* Ta₂Mo (C2/m), Fe_Mo defect, 1 in every 12 substituted: MACE-MPA-0 (machine-learned potential) energy of substitution 0.58 eV
* Ca₂RuZn₃ (R3̄m), Eu_Ca defect, 1 in every 8 substituted: SevenNet-0 (machine-learned potential) energy of substitution 0.02 eV
* CuInSSe (I2₁2₁2₁), Pb_Cu defect, 1 in every 8 substituted: SCAN+rVV10 (remark: doubtful: it includes the strain energy of another functional's geometry) energy of substitution 1.71 eV
* HfCu2Al (P63/mmc), Ge substituting for Al, 1 in 8: DFT-LDA (remark: doubtful: it includes the strain energy of another functional's geometry) energy of substitution 0.10 eV
* Sc₆Ru₅Sn (C2/m), Lu_Sc defect (9-fold site), 1 in every 12 substituted: MS1 (remark: doubtful: it includes the strain energy of another functional's geometry) energy of substitution 0.36 eV
* tI32-BaGe₃, La_Ba defect (12-fold site), 1 in every 8 substituted: r2SCAN+SOC (remark: doubtful: it includes the strain energy of another functional's geometry) energy of substitution -0.55 eV
* Ca₃Pd₂Au₇ (C2/m), Na_Ca defect (20-fold site), 1 in every 9 substituted: HSE06 hybrid DFT energy of substitution 1.52 eV
* Ti₂Pd₂InSb (Fdd2), Ge_In defect, 1 in every 4 substituted: MACE-MPA-0 (machine-learned potential) energy of substitution -0.51 eV
* Pd₅AgSi (P4/mmm), Pt_Pd defect (12-fold site), 1 in every 20 substituted: TM (remark: doubtful: it includes the strain energy of another functional's geometry) energy of substitution 0.20 eV
* Cu₃Si (C2/m), Zn_Si defect, 1 in every 8 substituted: r2SCAN meta-GGA energy of substitution -0.36 eV
* Mg2Cd2Se3Te (C2), Sb substituting for Se (site 2 of 2), 1 in 12: DFT (PBEsol) energy of substitution 2.66 eV
* MoPt₆Ni₅ (Cmmm), Ga_Pt defect (next to 2 Mo, 6 Ni and 4 Pt), 1 in every 18 substituted: r2SCAN meta-GGA (remark: doubtful) energy of substitution -0.53 eV
* L10 MnAl, Cd_Al defect, 1 in every 16 substituted: PET-OMat-S (machine-learned potential) energy of substitution 1.75 eV
* TiNi₂Si₆ (P3̄m1), Sc_Ti defect, 1 in every 4 substituted: DFT-LDA (remark: doubtful: it includes the strain energy of another functional's geometry) energy of substitution -0.29 eV
* Hf₃AuN (R3̄m), C_N defect, 1 in every 7 substituted: N12 (remark: doubtful: it includes the strain energy of another functional's geometry) energy of substitution 1.43 eV
* La2PdCu3Al4 (C222), Ag substituting for Cu (4-fold site), 1 in 9: vdW-DF-cx (remark: doubtful: it includes the strain energy of another functional's geometry) energy of substitution -0.09 eV
* Ca₃GeS₄ (Pmm2), P_S defect (next to 2 Ca and 4 Ge), 1 in every 16 substituted: HSE06 hybrid DFT (remark: doubtful: it includes the strain energy of another functional's geometry) energy of substitution 1.89 eV
* L12 Pt₃Ag, Y_Ag defect, 1 in every 8 substituted: rMS-RPBEl (remark: doubtful: it includes the strain energy of another functional's geometry) energy of substitution -3.67 eV
* In2Ga2As3Sb (Fmm2), Sn substituting for Sb, 1 in 4: SOGGA energy of substitution 0.78 eV
* Ta (Im3̄m), Y_Ta defect, 1 in every 32 substituted: r2SCAN meta-GGA energy of substitution 2.04 eV
* pyrite-type SnO2 (Pa-3), P substituting for Sn, 1 in 8: PET-MAD-S 1.6 (machine-learned potential) energy of substitution 1.48 eV
* LaCoC (P4₂/mmc), Gd_La defect, 1 in every 8 substituted: MACE-MPA-0 (machine-learned potential) energy of substitution -0.30 eV
* tetragonal MnN, Co_Mn defect, 1 in every 16 substituted: DFT (PBEsol) energy of substitution 1.25 eV
* Pt₂AgB (P2₁/m), Pb_Ag defect, 1 in every 8 substituted: HSE06 hybrid DFT energy of substitution 0.42 eV
* Mg₂HfGa₅ (C2/m), Si_Ga defect (next to 8 Ga and 4 Hf), 1 in every 20 substituted: BEEF-vdW (remark: doubtful: it includes the strain energy of another functional's geometry) energy of substitution 0.28 eV
* Mo₂SSe₃ (Pmm2), Fe_Mo defect (site 3 of 4), 1 in every 8 substituted: PET-OMat-S (machine-learned potential) (remark: doubtful: it includes the strain energy of another functional's geometry) energy of substitution 2.15 eV
* In2Ga3Al3P8 (Pm), Cd substituting for In (site 1 of 2), 1 in 4: SevenNet-l3i5 (machine-learned potential) energy of substitution 0.56 eV
* Hf₂NbC₃ (P3̄m1), Ta_Hf defect, 1 in every 8 substituted: vdW-DF-cx (remark: doubtful: it includes the strain energy of another functional's geometry) energy of substitution 0.57 eV
* rhombohedral LaAlO3 (R-3c), Ta substituting for Al, 1 in 8: r2SCAN meta-GGA (remark: doubtful) energy of substitution 4.45 eV
* CaLaIr (Pnma), Hf_Ca defect, 1 in every 8 substituted: r2SCAN meta-GGA energy of substitution 0.52 eV
* TiMoSe₂Te₂ (P3m1), As_Se defect (next to 3 Ti), 1 in every 8 substituted: DFT-LDA energy of substitution 1.53 eV
* K2MgC2O6 (R-3m), Na substituting for Mg, 1 in 4: PET-OMat-S (machine-learned potential) energy of substitution 2.38 eV